## non-crystalline SiO2 with 4.1 surface OH per nm², reaction O-H* + O-Sb(OEt)2* → (O)2Sb(OEt)* + EtOH (later ligand exchange; following O-H* + Sb(OEt)3 → O-Sb(OEt)2* + EtOH; the grafted Sb is bonded to one O of the surface), 1.45 nm² cell
transition-state theory on RPBE//r2SCAN+rVV10 results
remark: r2SCAN+rVV10 missed its lab check on barriers; one patch of a glass that a learned potential made
log10 of the rate constant in s⁻¹ at 100 °C: 9.4
log10 of the rate constant in s⁻¹ at 200 °C: 10.1
log10 of the rate constant in s⁻¹ at 300 °C: 10.5
log10 of the rate constant in s⁻¹ at 400 °C: 10.8